Computed values

compound & system & theory & remark & result \\
\hline
atomic Br adsorbed on Si-terminated C54-TiSi2(111) precovered with 8.8 Br per nm² & 1.36 nm² of surface per periodic cell & optB88-vdW//rev-vdW-DF2 & the same calculation in rev-vdW-DF2 missed its lab check on clean surfaces; the surface itself rearranges; the layer has a lower arrangement that the search missed; the search may have missed a lower arrangement of the layer; may include a further rebuilding of the surface; the layer is metastable & adsorption energy (negative if bound) -2.66 eV; change in adsorption energy from the clean surface (positive if weaker) 0.18 eV \\
BuPO3H2 adsorbed on α-cristobalite SiO2(101) with 2.4 OSiMe3 and 2.4 OH per nm² & coverage 0.61 per nm², intact & rev-vdW-DF2//r2SCAN+rVV10 & not checked against measurements; distant slab atoms move, so it may depend on the cell's size; one of several forms of this termination & adsorption energy (negative if bound) -1.20 eV \\